{"formula": "FeCo₂S₄", "sg": "I4₁/amd, No. 141", "case": "neutral S vacancy, supercell size: 28 atoms, reference: pure elements", "xc": "DFT-PBEsol", "remark": "doubtful: the cell isn't fully relaxed", "defect formation energy [eV]": 3.2}
{"formula": "Mg₄Zn₃", "sg": "P6/mmm, No. 191", "case": "neutral Zn vacancy, 42-atom simulation cell, Zn-rich chemical potentials", "xc": "PET-OMAD-S (machine-learned potential)", "defect formation energy [eV]": 0.8}